First-principles data

According to DFT-HSE06, Sr3CaAu4Sb4 (space group Fmm2) has a calculated band gap of 0.00 eV. At the DFT-r2SCAN level, CsK3Au2Bi2 (space group #6) shows a calculated band gap of 1.01 eV. At the DFT-r2SCAN level, RhAg5 (space group #123) shows a calculated band gap of 0.00 eV. At the revPBE0 level, LiLa2AuO2Se2 (space group P-4m2) (+2.4% biaxial strain in the (001) plane) shows a calculated band gap of 2.83 eV. At the DFT-HSE06 level, K2HgCl4 (space group #12) shows a calculated band gap of 3.71 eV. According to DFT-r2SCAN, TeS (space group #1) (under biaxial strain of -1% in the (001) plane) (remark: doubtful: it relaxed to a cell whose proportions differ from the given one's by over 8%) has a calculated band gap of 1.21 eV. At the DFT-HSE06 level, La4Ag3Zn (space group P4/mmm) shows a calculated band gap of 0.00 eV. At the SCAN level, Y5SbAs4 (space group #71) shows a calculated band gap of 0.00 eV. According to r2SCANh, YAgS2 (space group #5) has a calculated band gap of 2.23 eV. According to DFT-PBEsol, InGaPSb (space group #160) (lattice parameters set to InAlPSb values) has a calculated band gap of 0.00 eV. At the DFT-HSE06 level, LaYCN2O2 (space group #156) (under an applied pressure of 15 GPa) shows a calculated band gap of 5.23 eV. According to HSE12s+SOC, In2GaBi3 (space group Cm) has a calculated band gap of 0.00 eV. According to HSE12, In2AlAs3 (space group #20) (lattice parameters set to In2AlP3 values) has a calculated band gap of 2.11 eV. According to DFT-HSE06, AlB2N3 (space group #44) (under an applied pressure of 6 GPa) has a calculated band gap of 4.47 eV. According to DFT-HSE06, BaPtZnIn (space group #160) has a calculated band gap of 0.00 eV. According to DFT-HSE06, BaSrAu4Ag2Zn4 (space group #12) has a calculated band gap of 0.00 eV.